Simulation summary

Crystal & Case & Theory & Remark & Spin-resolved specific resistance (spin up) [fΩ m²] & AR_↓ [fΩ m²] \\
\hline
Mn-decorated Σ9 (221)[11̄0] symmetric tilt grain boundary in bcc Mo & solute in place of Mo, solute density per area 1.12 nm⁻² & r2SCAN + Landauer transport & this method missed its lab check on pure metals' clean boundaries; what a magnetic solute adds depends strongly on the functional; the functionals differ on the solute's moment; may not be converged & 1.72 & 1.73 \\
Co substituting for Si at the Σ9 (221)[1-10] symmetric tilt grain boundary in fluorite CoSi2 & 2.36 solute atoms per nm² & LDA + Landauer transport & the same calculation in r2SCAN missed its lab check on pure metals' clean boundaries; a lower, rearranged form isn't counted; what a magnetic solute adds depends strongly on the functional; the functionals differ on the solute's moment; may not be converged; its magnetic state is unsure & 5.30 & 5.30 \\
Co substituting for Al at the Σ5 (210)[001] symmetric tilt grain boundary in CsCl-type NiAl & 5.45 solute atoms per nm² & LDA + Landauer transport & the same calculation in r2SCAN missed its lab check on pure metals' clean boundaries; what a magnetic solute adds depends strongly on the functional; may not be converged & 2.00 & 2.86 \\
Mn at the Σ3 (112)[1-10] symmetric tilt grain boundary in fcc Cu & substituting for Cu, 1.6 solute atoms per nm² & PBEsol + Landauer transport & the same calculation in r2SCAN missed its lab check on pure metals' clean boundaries; the functionals differ widely on the added resistance; what a magnetic solute adds depends strongly on the functional; may not be converged & 0.217 & 0.496 \\
Mn impurity in the coherent twin boundary (Σ3 [11̄0](111) symmetric tilt) of FCC Ir & solute in place of Ir, solute density per area 5.21 nm⁻² & r2SCAN + Landauer transport & this method missed its lab check on pure metals' clean boundaries; what a magnetic solute adds depends strongly on the functional; may not be converged & 0.756 & 1.01 \\
hcp Ru (213̄1) twin grain boundary with Co solute atoms & solute in place of Ru, solute density per area 3.21 nm⁻² & r2SCAN + Landauer transport & this method missed its lab check on pure metals' clean boundaries; what a magnetic solute adds depends strongly on the functional; the functionals differ on the solute's moment; may not be converged & 1.59 & 1.57 \\